DFT results

r2SCAN+rVV10 predicts that the reaction O-H* + O-Zr(NMe2)3* → (O)2Zr(NMe2)2* + HNMe2 (later ligand exchange; following O-H* + Zr(NMe2)4 → O-Zr(NMe2)3* + HNMe2; the grafted Zr is bonded to one O of the surface) on OH-covered a-SiO2 with 4.1 OH nm⁻² (cell cross-section 1.45 nm² parallel to the surface) (remark: one patch of a glass that a learned potential made) has a R(H-N) in the transition-state geometry, new bond of 1.45 angstrom, a R(Zr-O) in the transition-state geometry, new bond of 2.94 angstrom, a R(O-H) in the transition-state geometry, bond broken of 1.09 angstrom, a R(Zr-N) in the transition-state geometry, bond broken of 2.15 angstrom and a lower bound on the imaginary vibrational wavenumber of the transition state of 157 cm-1. r2SCAN+rVV10 predicts that the reaction O-H* + O-Hf(NMe2)3* → (O)2Hf(NMe2)2* + HNMe2 (later ligand exchange; following O-H* + Hf(NMe2)4 → O-Hf(NMe2)3* + HNMe2; the grafted Hf is bonded to one O and one OH of the surface) on amorphous HfO2 with 6.7 OH per nm² (1.19 nm² cell) (remark: one patch of a glass that a learned potential made) has a R(H-N) in the transition-state geometry, new bond of 1.50 angstrom, a R(O-H) in the transition-state geometry, bond broken of 1.09 angstrom, a R(Hf-N) in the transition-state geometry, bond broken of 2.18 angstrom and a lower bound on the imaginary vibrational wavenumber of the transition state of 73 cm-1.